PBE predicts that orthorhombic Ti2NbGe6 (titanium niobium germanide) (space group No. 21) has a density of 7.109 g/cm³, an avg. NN distance rNN of 2.679 Å, a cell length a of 4.973 Å, a length of lattice vector b of 8.602 Å, a cell parameter along the c axis of 6.819 Å and an average of the 10 shortest interatomic distances from the Ti site of 2.794 Å.
GFN1-xTB (tight binding) predicts that orthorhombic Al4NAs3 (space group No. 25) has a ΘD (elastic) of 351.7 K.
PBE gives monoclinic ordered PdSi0.5Ge0.5 (space group No. 4) (-3% axial strain along [010] at fixed cross-section) an avg. NN distance rNN of 2.459 Å, a shortest Pd–neighbor distance in the first coordination shell of 2.397 Å and a maximum first-shell Pd–neighbour separation r_max of 3.142 Å.
PET-MAD-S 1.6+D3(BJ) (machine-learned potential) gives monoclinic ordered MoS1.25Se0.75 (space group No. 6) a volume of 18.9 Å3/atom.
MEAM (force field) predicts that L10 CuNi (space group P4/mmm) (+3% uniaxial strain along [100]) (remark: without LO-TO splitting) has an ω_max(Γ) of 274 cm-1.
PBEsol predicts that hexagonal WO3 (space group P6/mmm) has a stiffness matrix element C33 of 595.0 GPa, a stiffness matrix element C44 of 59.58 GPa, a Voigt-Reuss-Hill Poisson ratio ν_VRH of 0.241, a longitudinal wave velocity of the polycrystalline aggregate of 7.306 km s⁻¹, a S-wave velocity of the polycrystalline material of 4.269 km s⁻¹ and a ΘD (elastic) of 570.5 K. In experiments on WO3 (phase not stated), the Debye temperature is 380 K (1 to 55 K, calorimetric, heat capacity).
MACE-MPA-0+D3(BJ) (machine-learned potential) predicts that Ga3AlAs4 (space group P3m1) (+1.5% uniaxial strain along [0001]) has a lowest optical phonon frequency at Γ (imaginary shown as negative) of 50.09 cm-1.
PBEsol gives tetragonal CaSrNb2O6 (calcium strontium niobium oxide) (space group No. 123) a B0 of 191 GPa.